Task: estimate the optPBE-vdW result for ScHfBi [I4/mmm].
Answer: energy of formation -0.38 eV per atom

Q: What does r2SCAN give for Ta4CoP [P4/mcc]?
A: The calculated band gap is 0.00 eV.

Task: estimate the r²SCAN+rVV10 result for MoVS2Se2 [C2/m].
Answer: mean distance from the Mo site to its 6 nearest neighbours 2.452 Å

Task: estimate the GFN1-xTB (tight binding) result for Al2Ga2PAs3 [P3m1] (uniaxially strained by +2% along [0001]).
Answer: energy relative to the unstrained cell 3.080 meV/atom and uniaxial stress, positive in tension 2.162 GPa

Task: estimate the r2SCAN result for NiSrSi2 [Cmcm].
Answer: density 4.599 g/cm³, mean distance to the nearest neighbour 2.540 Å, lattice constant a 4.291 Å, lattice constant b 16.95 Å, lattice constant c 4.021 Å and mean distance from the Si site to its first shell of neighbours 2.400 Å

Q: What does r2SCAN give for Cd5V4O12 [C2/c]?
A: The largest spin moment on one atom is 1.592 μB.

Q: What does r2SCAN give for ZrSrTeO6 [P312] (at p = 6 GPa)?
A: The mean electron mass is 0.57 electron masses.

Q: What does mBJ give for NbTlBa2O6 [R-3] (uniaxially strained by -0.8% along [0001]) (remark: doubtful)?
A: The hole mass (harmonic mean over directions) is 0.771 m_e.

Q: What does PBEsol give for NiPtFe4 [Cmmm]?
A: The longest distance from Ni to its first shell of neighbours is 2.590 Å.

Q: What does r²SCAN+D3(BJ) give for TiSn2Se6 [R-3] (on the lattice of TiSn2S6)?
A: The mean distance to the nearest neighbour is 2.570 Å and the mean distance from the Se site to its 3 nearest neighbours is 2.616 Å.

Q: What does PBEsol+SOC give for wurtzite zinc polonide?
A: The energy of formation is -0.05 eV per atom.

Task: estimate the PBEsol result for Pb4SrBaO6 [Amm2] (with the lattice vectors of BaSrSn4O6).
Answer: mean electron mass 0.28 electron masses

Task: estimate the HSE06 result for In2Cu2CaS5 [P1].
Answer: calculated smallest direct gap 1.302 eV

Task: estimate the r2SCAN result for NbNiGe2 [P4/nmm] (NSP calculation) (remark: doubtful: the average over energy may be far from the value at the Fermi level itself, and can even change the other way).
Answer: density of states within about 0.4 eV of the Fermi level 0.592 states/eV per atom

Q: What does PBEsol give for RhNiCu3Al5 [P4mm] (+1% biaxial strain in the (100) plane) (remark: doubtful)?
A: The energy relative to the unstrained cell is 1.220 meV/atom.

Q: What does r2SCAN give for AlIn3P2Sb2 [Amm2] (uniaxially strained by -2% along [100])?
A: The volume is 28.4 Å³ per atom.

Q: What does HSE06+D3(BJ) give for SnWS2Se2 [R3m] (at p = 1.5 GPa) (remark: doubtful)?
A: The calculated band gap is 0.24 eV.

Q: What does r2SCAN give for Ga4Ba3Ge2 [C2/m] (-1.5% equibiaxial strain in (001))?
A: The volume is 27.5 Å³ per atom.

Task: estimate the r2SCAN result for AlFeGe [I4mm].
Answer: energy of formation -0.05 eV per atom

Q: What does PBEsol+DMFT give for CoNiScGe [F-43m] (at p = 15 GPa)?
A: The largest lasting moment of a d shell in the paramagnet is 0.384 μB, the largest instantaneous moment of a d shell is 1.399 μB and the mass enhancement of the quasiparticles is 1.515.

Task: estimate the r2SCAN result for GaAu6Pd [I4/mmm].
Answer: bulk modulus 149 GPa

Task: estimate the r²SCAN+rVV10 result for C14H4Se12 [P-1] (with the lattice vectors of C14H4S12).
Answer: calculated smallest direct gap 0.791 eV

Task: estimate the vdW-DF-C09 result for Cu2CoSc3 [P4/mmm] (with the lattice vectors of Sc3CoAu2).
Answer: net moment 0.07 μB per atom

Task: estimate the PET-OMAD-S (machine-learned potential) result for BeRbAs [P63/mmc].
Answer: elastic constant C44 23.06 GPa, Poisson's ratio (Hill average) 0.187, longitudinal speed of sound in a polycrystal 4.614 km/s, transverse speed of sound in a polycrystal 2.863 km/s and elastic Debye temperature 326.9 K

Q: What does WC give for HfZrIrCo [F-43m] (remark: not the ground state)?
A: The density of states within about 0.2 eV of the Fermi level is 0.978 states/eV per atom, the mean Fermi velocity is 3.311 10⁵ m/s, the spin polarisation near the Fermi level is -18.52 % and the largest spin moment on one atom is 1.143 μB.

Q: What does LDA give for Al2Mn3B2 [Cmmm] (NSP calculation)?
A: The calculated band gap is 0.00 eV.

Q: What does HSE06 give for Er2SbSe [R-3m] (with the lattice vectors of Sc2SbSe)?
A: The density of states within about 0.2 eV of the Fermi level is 0.285 states/eV per atom, the spin polarisation near the Fermi level is -0.83 % and the largest spin moment on one atom is 3.010 μB.

Q: What does optPBE-vdW give for NiRbF6 [R-3m]?
A: The density of states within about 0.2 eV of the Fermi level is 0.922 states/eV per atom, the spin polarisation near the Fermi level is -88.60 % and the largest spin moment on one atom is 0.294 μB.

Task: estimate the MACE-MPA-0 (machine-learned potential) result for Hf5Mn4Cu [P4/mmm].
Answer: volume 16.2 Å³ per atom

Q: What does BEEF-vdW give for NiCo5Ir4 [P4/mmm]?
A: The density of states within about 0.2 eV of the Fermi level is 1.493 states/eV per atom, the spin polarisation near the Fermi level is -17.28 % and the largest spin moment on one atom is 1.628 μB.

Task: estimate the PET-OMat-S (machine-learned potential) result for SnMo4V [Cmmm].
Answer: volume 16.1 Å³ per atom

Q: What does r2SCAN give for VZr3HfO10 [R3m]?
A: The density of states within about 0.4 eV of the Fermi level is 0.153 states/eV per atom, the spin polarisation near the Fermi level is 99.87 % and the largest spin moment on one atom is 1.131 μB.